DFT results

compound & symmetry & case & method & remark & result \\
\hline
Sr$_6$PbFe$_4$O$_{10}$Cl$_6$ & P$\bar{4}$m2, no. 115 & - & r2SCAN+U & - & mean atomic volume 18.2 Å³/atom \\
2H-MoSe2 & P63/mmc & - & r2SCAN+D4 & - & mean atomic volume 21.0 Å³/atom \\
Cd$_2$InAlSb$_2$Te$_2$ & C2, no. 5 & - & HSE & - & theoretical lowest direct bandgap 1.27 eV \\
LiAl2VN4 & Cmmm & - & r²SCAN & - & theoretical lowest direct bandgap 0.09 eV \\
Sc2GaGeO2 & P-4m2 & - & GGA-PBEsol & - & bulk modulus K 100 GPa \\
AgAlP$_2$S$_6$ & P$\bar{3}$1c, no. 163 & gap: HSE06 & r2SCAN+rVV10 with the gap of HSE06, with independent particles & - & largest principal refractive index in the long-wavelength limit 2.63; single-oscillator energy E$_0$ 6.0 eV \\
Ra$_4$Hg$_2$SnBi & P4/mmm, no. 123 & - & r²SCAN & - & Allen-Dynes logarithmic average frequency ω$_{ln}$ calculated with the r2SCAN functional 5.1 meV; clean-limit London penetration depth (r2SCAN) 85 nm; clean-limit coherence length (r2SCAN) 1732 nm; electron–phonon coupling constant times mean square phonon energy in r2SCAN 16 meV² \\
LaWB$_4$ & Pbam, no. 55 & - & GGA-PBEsol & - & calculated density 8.95 g/cm3; energy relative to competing phases 14 meV/atom \\
NbTcGa$_2$Al$_8$ & P312, no. 149 & - & r²SCAN & - & calculated density 4.92 g/cm3; energy relative to competing phases 78 meV/atom; crystal binding energy relative to isolated atoms 4.18 eV/atom; total DOS at the Fermi energy 0.18 per eV per atom \\
CoRh$_3$O$_6$ & R3, no. 146 & - & r²SCAN & - & calculated density 7.67 g/cm3; energy relative to competing phases 30 meV/atom; crystal binding energy relative to isolated atoms 4.79 eV/atom \\
half-Heusler MgAuSn & - & - & r²SCAN & - & 633 nm reflectivity contrast between light polarizations 0 points; color coordinate difference a* − b* 53 \\
Zn3Ta2Se3 & Pmc21 & - & r²SCAN & - & total magnetic moment per atom 0.00 μB/atom \\
ZnAl3ZrN5 & P63mc & - & r²SCAN & - & formation energy -1.40 eV/atom \\
CdZnS$_4$ & P2$_1$/c, no. 14 & - & HSEsol & - & low-frequency dielectric constant 14.7 \\
NaPd$_3$Tl$_5$ & P6/mmm, no. 191 & (0001) facet & r²SCAN & - & surface energy per unit area 0.25 J/m2 \\
CdNpO$_4$ & Cmmm, no. 65 & - & r2SCAN+U & - & mean atomic volume 14.1 Å³/atom \\
Ce3N4 & I-43d & (100) surface & r²SCAN & - & surface energy per unit area 1.29 J/m2 \\
Sn$_2$Ge$_3$PI & Fdd2, no. 43 & temperature: 300 & Boltzmann equation in the hybrid HSE06 & k-mesh untested & average lattice thermal conductivity at 300 K from the Boltzmann transport equation (HSE06) 1.13 W/(m K); HSE06 Boltzmann-transport lattice thermal conductivity κ$_l$ along the poorest-conducting direction at 300 K 0.78 W/(m K); HSE06 Boltzmann-transport lattice thermal conductivity anisotropy (highest/lowest direction) at 300 K 1.81 \\
HfZrCu & Fmmm & (120) surface & r²SCAN & - & vacuum work function 3.68 eV \\
Cu7Be6 & R-3m & (10-17) surface & r²SCAN & - & vacuum work function 4.72 eV \\
ScVC2 & P-6m2 & - & r²SCAN & - & bulk modulus K 209 GPa \\
Cs$_4$HgCdSn$_2$ & Pmma, no. 51 & (010) facet & r2SCAN+rVV10 & - & surface energy per unit area 0.23 J/m2 \\
Y$_4$Sn$_2$Se$_5$ & Immm, no. 71 & - & r²SCAN & - & formation energy -1.71 eV/atom \\
Sc2Ni2SnTe & P-4m2 & (201) surface, no spin & r2SCAN+rVV10 & may be polar & surface energy per unit area 1.72 J/m2 \\
KNaNbOF$_5$ & Pna2$_1$, no. 33 & - & r²SCAN & - & piezoelectric d coefficient for hydrostatic loading 3.5 pC/N; largest shear component of the piezoelectric tensor d$_{ij}$ 9.0 pC/N; max. thickness-shear k² 1.6 % \\
Cs$_2$MgHg$_2$Te$_4$ & Ibam, no. 72 & - & r2SCAN+rVV10 & - & formation energy -0.82 eV/atom \\
ZnCoS$_2$ & I$\bar{4}$2d, no. 122 & - & r2SCAN+rVV10 & - & bulk modulus K 79 GPa \\
Cs$_4$BeBiSb & R3m, no. 160 & - & HSE & - & theoretical energy gap 1.47 eV \\
Sr$_6$Mg$_{23}$Cd & Fm$\bar{3}$m, no. 225 & - & r²SCAN & - & calculated density 2.36 g/cm3; energy relative to competing phases 16 meV/atom; crystal binding energy relative to isolated atoms 1.79 eV/atom; total DOS at the Fermi energy 0.51 per eV per atom \\
Cd$_2$GaSbS$_2$ & Cmc2$_1$, no. 36 & - & r2SCAN+rVV10 & - & formation energy -0.57 eV/atom \\
Cs$_3$SrSiS$_4$I & P2$_1$/c, no. 14 & - & HSE & - & theoretical energy gap 4.12 eV \\
Ba$_3$Pt & P$\bar{3}$m1, no. 164 & - & r2SCAN+rVV10 & - & calculated density 5.11 g/cm3; energy relative to competing phases 44 meV/atom; crystal binding energy relative to isolated atoms 3.69 eV/atom; total DOS at the Fermi energy 0.51 per eV per atom \\